Calculated properties

With rev-vdW-DF2, we obtain for a 5-layer stack of MoS2 in AbA CaC AcA CaC AbA stacking (sites lettered from the bottom, anions in capitals) (remark: not checked against measurements; this method probably binds layers somewhat too strongly) an interlayer binding energy per interface of 22.71 meV Å⁻². With rev-vdW-DF2, we obtain for a 4-layer stack of BN in Ab Bc Ab Ba stacking (sites lettered from the bottom, anions in capitals) (remark: not checked against measurements; this method probably binds layers somewhat too strongly) an interlayer binding energy per interface of 21.10 meV Å⁻². Calculations on a 4-layer stack of WSe2 in AbA BcB AbA BaB stacking (sites lettered from the bottom, anions in capitals) with rev-vdW-DF2 (remark: not checked against measurements; sensitive to the choice of valence shells) yield an interlayer binding energy per interface of 22.66 meV Å⁻².